Calculated properties

At the ωB97M-V//ωB97X-D3(BJ) level, the reactant complex of the gas-phase abstraction Si(CH3)3(N(CH3)2) + O → Si(CH2)(CH3)2(N(CH3)2) + OH (S = 1) (remark: not checked against measurements) shows a ΔH_298 with respect to the isolated reactants of -33.4 kJ mol⁻¹. At the PW6B95-D3(BJ)//ωB97X-D3(BJ) level, a reaction intermediate of Ta(CH$_{3}$O)$_{5}$ + Al(CH$_{3}$)$_{3}$ → Ta(CH$_{3}$O)$_{4}$(CH$_{3}$) + Al(CH$_{3}$O)(CH$_{3}$)$_{2}$ (ligand exchange, gas phase) (on the singlet surface, new bonds made with the old ones still present) (remark: not checked against measurements) shows a ΔH_298 with respect to the isolated reactants of -127.4 kJ mol⁻¹. According to PBE0-D3(BJ)//ωB97X-D3(BJ), the reactant complex of the gas-phase ligand exchange Sn(N(CH3)2)4 + BH3 → SnH(N(CH3)2)3 + BH2N(CH3)2 (calculated as a singlet) (remark: not checked against measurements) has a ΔH_298 with respect to the isolated reactants of -173.6 kJ mol⁻¹. At the PBE0-D3(BJ)//ωB97X-D3(BJ) level, the product complex of the vapor-phase ligand redistribution RuCl4 + AlH(CH3)2 → RuHCl3 + Al(CH3)2Cl (2S+1 = 1) (remark: not checked against measurements; a ground state's spin is unsure; spin-contaminated) shows a ΔH_298 with respect to the isolated reactants of -262.1 kJ mol⁻¹. According to r2SCAN-D4//ωB97X-D3(BJ), the reactant complex of the gas-phase ligand exchange MoH2(EtCp)2 + AlCl3 → MoH(EtCp)2Cl + AlHCl2 (calculated as a singlet) (remark: not checked against measurements) has a ΔH_298 with respect to the isolated reactants of -139.7 kJ mol⁻¹. At the ωB97M-V//ωB97X-D3(BJ) level, the prereaction complex for the ligand exchange HfH$_{3}$I(g) + SiH$_{4}$(g) → HfH$_{4}$(g) + SiH$_{3}$I(g) (calculated as a singlet) (remark: not checked against measurements) shows a ΔH_298 with respect to the isolated reactants of -31.5 kJ mol⁻¹. According to PBE0-D3(BJ)//ωB97X-D3(BJ), the reactant-side complex in the gas-phase protolytic ligand exchange HfF$_{4}$ + HN(CH$_{3}$)$_{2}$ → Hf(N(CH$_{3}$)$_{2}$)F$_{3}$ + HF (calculated as a singlet) (remark: not checked against measurements) has a ΔH_298 with respect to the isolated reactants of -111.8 kJ mol⁻¹. At the r2SCAN-D4//ωB97X-D3(BJ) level, the reactant complex of the gas-phase protolysis CuI + CH3CH(CH3)OH → Cu(CH3CH(CH3)O) + HI (calculated as a singlet) (remark: not checked against measurements) shows a ΔH_298 with respect to the isolated reactants of -135.8 kJ mol⁻¹. According to r2SCAN-D4//ωB97X-D3(BJ), the reactant complex of the gas-phase ligand exchange TiCpCl3 + Al(CH3)3 → Ti(CH3)Cl3 + Al(CH3)2Cp (calculated as a singlet) (remark: not checked against measurements) has a ΔH_298 with respect to the isolated reactants of -36.2 kJ mol⁻¹. According to r2SCAN-D4//ωB97X-D3(BJ), the reactant complex of the gas-phase protolysis Si(CH3)3(N(CH3)2) + CH3CH2OH → Si(CH3)2(N(CH3)2)(OCH2CH3) + CH4 (calculated as a singlet) (remark: not checked against measurements) has a ΔH_298 with respect to the isolated reactants of -30.6 kJ mol⁻¹. According to PW6B95-D3(BJ)//ωB97X-D3(BJ), the prereaction complex for the ligand exchange Nb(CH$_{3}$)$_{2}$F$_{3}$(g) + Al(CH$_{3}$)$_{3}$(g) → Nb(CH$_{3}$)$_{3}$F$_{2}$(g) + Al(CH$_{3}$)$_{2}$F(g) (calculated as a singlet) (remark: not checked against measurements) has a ΔH_298 with respect to the isolated reactants of -40.0 kJ mol⁻¹. At the PBE0-D3(BJ)//ωB97X-D3(BJ) level, an intermediate of the gas-phase ligand exchange Rh(acac)(cod) + BCl3 → Rh(cod)Cl + BCl2OC(CH3)(CHC(CH3)(O)) (singlet, with both the old and the new bonds; acac: acetylacetonate, cod: 1,5-cyclooctadiene) (remark: not checked against measurements) shows a ΔH_298 with respect to the isolated reactants of -58.5 kJ mol⁻¹.